First-principles data

Q: What does PBEsol give for an AlWTaTi(1 1 0) slab (#99) (6.9 Å slab)?
A: The work function is 4.81 eV.

Task: estimate the LDA result for a film, in (100) orientation, of ordered W$_{0.75}$Mo$_{0.25}$C (~7 Å slab cut parallel to the {11-20} planes of the hexagonal parent structure).
Answer: work function 4.48 eV

Task: estimate the PBEsol result for the (100) surface of V2Pt3Pd (Cmmm) (7.7 Å film).
Answer: work function 5.06 eV

Q: What does v2-sregTM give for a Mo$_{4}$TaTi(1 0 0) slab (#65) (8.9 Å slab)?
A: The work function is 4.59 eV.

Task: estimate the PBEsol result for a film, in (10-11) orientation, of In$_{4}$PdPt$_{2}$ (thickness: approx. 7 Å, indexing: ordered cell, substitution: Mg for outermost In).
Answer: work function 3.74 eV

Task: estimate the PBEsol result for a FeMnB$_{2}$(0 1 0) slab (#38) (7.2 Å slab).
Answer: work function 4.70 eV

Q: What does PBEsol give for the (001) surface of Zr2IrP (P21/m) (14.1 Å film)?
A: The work function is 2.48 eV.

Task: estimate the r2SCAN result for a PtMnGe(11-20) slab (#187) (8.5 Å slab).
Answer: work function 4.63 eV

Q: What does PBEsol give for a Bi$_{4}$Ti(0 0 1) slab (#15) (6.8 Å slab) (remark: doubtful: the cells may differ in a second way, such as a distortion that only some of them made, so their differences needn't come from the stated change)?
A: The work function is 4.27 eV.

Task: estimate the BEEF-vdW result for a Ga$_{5}$Co$_{2}$La(0 1 0) slab (#71) (13.7 Å slab).
Answer: work function 4.17 eV

Q: What does HSE06 give for the (100) surface of Ti6CN2O3 (C2/m) (12.8 Å film)?
A: The work function is 2.02 eV.

Task: estimate the LDA result for the (0001) surface of V4Mo3 (R-3m) (6.2 Å film).
Answer: work function 3.50 eV

Q: What does r2SCAN give for the (001) surface of RhSb (Pnma) (9.5 Å film)?
A: The work function is 4.74 eV.

Task: estimate the HSE06 result for an Ir$_{5}$VNb$_{4}$(1 1 0) slab (#123) (4.0 Å slab).
Answer: work function 4.43 eV

Task: estimate the PBEsol result for the (100) surface of ScZrIn (I4mm) (4.9 Å film).
Answer: work function 3.38 eV

Q: What does vdW-DF3-opt2 give for a film, in (110) orientation, of AlAu$_{2}$ (~8 Å thick, outermost Al replaced by Mg) (remark: doubtful)?
A: The work function is 4.42 eV.